First-principles data

GFN1-xTB (tight binding) gives SnGeC6 [No. 111] a bulk modulus of 279 GPa.
DFT-PBEsol predicts that NiAl2 [I4/mmm] (remark: without LO-TO splitting) has a highest zone-center phonon frequency of 453 cm-1.
DFT-r2SCAN predicts that SiGe [No. 194] (remark: doubtful) has a density of states within about 0.2 eV of the Fermi level of 0.324 states/eV per atom.
PET-MAD-S 1.6 (machine-learned potential) gives β-moly disilicide a shear modulus (Hill average) of 135.7 GPa, a Young's modulus (Hill average) of 321.1 GPa, an elastic constant C11 of 348.8 GPa, an elastic constant C12 of 58.53 GPa, an elastic constant C13 of 95.85 GPa and an elastic constant C33 of 323.1 GPa. In the lab, MoSi2 (I4/mmm) shows a Young's modulus of 407 GPa (ceramic, sintered). In the lab, MoSi2 (tetragonal, I4/mmm) shows a shear modulus of 164.8 GPa (sample density 5.991 g/cm3, about 96% dense).